Computed values

FeCo5Ga6 (C2/m) by r²SCAN => electronic DOS in a window of about ±0.4 eV centered on the Fermi energy 0.398 states/eV per atom
Mn4LiCo7Si4 (Immm, No. 71), near configuration by HSE06 => electronic DOS in a window of about ±0.4 eV centered on the Fermi energy 0.228 states/eV per atom, spin polarisation near the Fermi level 27.15 %, net spin magnetisation per cell 42.93 Bohr magnetons, largest atomic spin magnetic moment 3.670 Bohr magnetons
TiAl3 (I4/mmm, No. 139), Au_{Al} center (site 5 of 5), 8.33% Au substitution by HSE06 => electronic DOS in a window of about ±0.4 eV centered on the Fermi energy 0.370 states/eV per atom
IrRh7 (Fm-3m, No. 225), V_{Ir}^{×} center, 32-atom host supercell by HSE06 => electronic DOS in a window of about ±0.4 eV centered on the Fermi energy 0.891 states/eV per atom
MnCo7 (Fm-3m) by r2SCAN+rVV10 => electronic DOS in a window of about ±0.4 eV centered on the Fermi energy 0.687 states/eV per atom, spin polarisation near the Fermi level -55.21 %, largest atomic spin magnetic moment 3.341 Bohr magnetons
YV6Sn6 (P6/mmm, No. 191), Bi_{Sn} center (6-fold site), sublattice concentration 1/18 by HSE12s => electronic DOS in a window of about ±0.4 eV centered on the Fermi energy 0.414 states/eV per atom
Mg3Y3IrZn2 (P31m, No. 157), Zn_{Y}^{×} center, 27-atom host supercell by HSE06 => electronic DOS in a window of about ±0.4 eV centered on the Fermi energy 0.667 states/eV per atom
Ra2ScPtO6 (Fm-3m, No. 225), Ir_{Pt} center, sublattice concentration 1/4 by PBEsol (remark: doubtful: the cells may be in different spin or electronic states, so their differences needn't come from the stated change) => electronic DOS in a window of about ±0.4 eV centered on the Fermi energy 0.461 states/eV per atom
Nb5Ir7 (Pmm2, No. 25), Ta_{Nb} center (site 2 of 3), 20% Ta substitution by TM => electronic DOS in a window of about ±0.4 eV centered on the Fermi energy 0.789 states/eV per atom
rocksalt ThC (Fm-3m, No. 225) by r²SCAN => electronic DOS in a window of about ±0.4 eV centered on the Fermi energy 0.413 states/eV per atom
CaPd2GeSi (I4mm, No. 107), Ga_{Si} center, sublattice concentration 1/5 by r2SCAN+SOC => electronic DOS in a window of about ±0.4 eV centered on the Fermi energy 0.491 states/eV per atom
NbWMo2Se8 (Imm2, No. 44), V_{Se}^{×} center (site 4 of 4), 24-atom host supercell by optB88-vdW (remark: doubtful: the cells may differ in a second way, such as a distortion that only some of them made, so their differences needn't come from the stated change) => electronic DOS in a window of about ±0.4 eV centered on the Fermi energy 0.190 states/eV per atom
PuRu2 (Fd-3m, No. 227), V_{Ru}^{×} center, 24-atom host supercell by PBEsol => electronic DOS in a window of about ±0.4 eV centered on the Fermi energy 2.262 states/eV per atom, spin polarisation near the Fermi level 61.60 %, net spin magnetisation per cell 32.5 Bohr magnetons, largest atomic spin magnetic moment 4.541 Bohr magnetons
HfTi3V6Mo4 (Cm, No. 8) by PBEsol => electronic DOS in a window of about ±0.4 eV centered on the Fermi energy 1.354 states/eV per atom, formation energy referenced to the R-3m phases of Ti2V3Mo2 and Hf2V3Mo2 2.578 meV/atom
PtCo3Al4 (Im-3m, No. 229) by HSE12s => electronic DOS in a window of about ±0.4 eV centered on the Fermi energy 0.242 states/eV per atom, spin polarisation near the Fermi level -17.21 %, largest atomic spin magnetic moment 1.528 Bohr magnetons
ZrWGe (Pnma, No. 62) by r2SCAN+rVV10 => electronic DOS in a window of about ±0.4 eV centered on the Fermi energy 0.382 states/eV per atom
Pt2Al3 (P-3m1, No. 164), Pb_{Al} center (11-fold site), sublattice concentration 1/27 by HSE06 => electronic DOS in a window of about ±0.4 eV centered on the Fermi energy 0.158 states/eV per atom
ZrNb2N3 (P-6m2, No. 187), O_{N} center (site 1 of 3), sublattice concentration 1/24 by OFR2 => electronic DOS in a window of about ±0.4 eV centered on the Fermi energy 0.306 states/eV per atom
Heusler FeCo2Ge (Fm-3m, No. 225), Ag_{Ge} center, sublattice concentration 1/8 by PBEsol => electronic DOS in a window of about ±0.4 eV centered on the Fermi energy 0.943 states/eV per atom, spin polarisation near the Fermi level -57.99 %, net spin magnetisation per cell 43.26 Bohr magnetons, largest atomic spin magnetic moment 2.860 Bohr magnetons
ScZr9In2 (P4/mmm, No. 123), Pb_{In} center, sublattice concentration 1/4 by MS-B86bl => electronic DOS in a window of about ±0.4 eV centered on the Fermi energy 1.137 states/eV per atom
NbTi3O8 (Pmm2, No. 25) by r2SCAN+SOC => electronic DOS in a window of about ±0.4 eV centered on the Fermi energy 0.477 states/eV per atom
Pt7Cu4 (P-1, No. 2) by BEEF-vdW => electronic DOS in a window of about ±0.4 eV centered on the Fermi energy 0.894 states/eV per atom
Ti2AlC MAX phase (P63/mmc) by r2SCAN-L => electronic DOS in a window of about ±0.4 eV centered on the Fermi energy 0.396 states/eV per atom
Ag2MnSbSe4 (Pmn21, No. 31), V_{Sb}^{×} center, 32-atom host supercell by LDA => electronic DOS in a window of about ±0.4 eV centered on the Fermi energy 0.440 states/eV per atom, spin polarisation near the Fermi level 51.75 %, net spin magnetisation per cell 15.26 Bohr magnetons, largest atomic spin magnetic moment 4.324 Bohr magnetons